InGaZnO₄ in the amorphous state, O atom (bonded to 3 In and 1 Ga; 3.78 Å from the defect) at interstitial H (charge +1; as a hydroxyl; nearest metals Ga at 2.4 Å, Ga at 2.5 Å, Zn at 2.7 Å, Ga at 3.0 Å and Ga at 3.1 Å) by HSE06 on r2SCAN geometries (remark: such values missed their lab check; a learned potential made the glass) → C_Q (e²qQ/h) of ¹⁷O -2.23 MHz